First-principles data

pristine NiAl (110) facet, surface Ni atom (bonded to 6 Al and 4 Ni, and to Si of the adsorbate; 0.1 Å below the adsorbate-free surface's top heavy atom) beside reacted SiH(NMe2)3 (split into C6H18N3Si (on Al and Ni) and H (on Ni)), coverage 1.08 per nm² | RPBE ΔSCF on r²SCAN+rVV10 geometries (remark: its lab check passed, but had no case like this; other products may be lower) | nickel 2p3/2 electron binding energy below the Fermi level after calibration against a single experimental peak: 853.34 eV | Ni 2p3/2 core-level shift with respect to the substrate line: 0.47 eV
clean (010) face of orthorhombic NiSi (Pnma, shortest axis b), surface Ni atom (bonded to 4 Si, and to O of the adsorbate; 0.1 Å above the adsorbate-free surface's top heavy atom) beside intact adsorbed HCOOH, coverage 0.89 per nm² | RPBE ΔSCF on r²SCAN+rVV10 geometries (remark: its lab check passed, but had no case like this; the thin slab distorts; the surface is metastable, as it has a lower form; its calibration, in a metal, may not carry over) | nickel 2p3/2 electron binding energy below the Fermi level after calibration against a single experimental peak: 852.72 eV